{"compound": "wurtzite HgTe", "space_group": "P63mc", "method": "Boltzmann transport at a constant relaxation time (r2SCAN's bands fitted to HSE06's, with spin-orbit coupling)", "power factor S²σ at optimal hole doping at room temperature for a relaxation time of 10 fs [μW/(cm K²)]": 3.5, "peak thermoelectric power factor (PF) for holes along the most favourable axis at room temperature with a constant relaxation time of 10 fs [μW/(cm K²)]": 3.9, "undoped Seebeck coefficient at room temperature [μV/K]": -74, "transport effective mass of holes for p = 10²⁰ cm⁻³ at room temperature [m₀]": 0.66, "Seebeck coefficient at room temperature and a hole concentration of 10²⁰ cm⁻³ in the constant relaxation time approximation [μV/K]": 90, "best-to-worst-axis S²σ ratio at room temperature, at the hole concentration that maximizes the best-axis S²σ": 1.2}